{"compound": "zincblende SiC", "system": "+4.5% [001]/[110] shear strain", "method": "GW (G₀W₀@LDA)", "calculated lowest direct band-gap energy E_dir [eV]": 5.345, "expt.": "unstrained SiC (cubic, F-43m): smallest direct gap = 6.0 eV (300 K)"}
{"compound": "NaAuSe", "space_group": "P4/nmm, No. 129", "system": "using the NaAgSe cell parameters", "method": "mBJ", "calculated lowest direct band-gap energy E_dir [eV]": 0.308}
{"compound": "Sr₃SSe₂", "space_group": "P6̄m2, No. 187", "system": "using the Ca₃SSe₂ cell parameters", "method": "HSE06@PBE", "calculated lowest direct band-gap energy E_dir [eV]": 3.403}
{"compound": "Cs₃RbCl₄", "space_group": "Cmmm, No. 65", "system": "(001) biaxial strain, ε = -1%", "method": "HSE06@PBE", "calculated lowest direct band-gap energy E_dir [eV]": 6.266}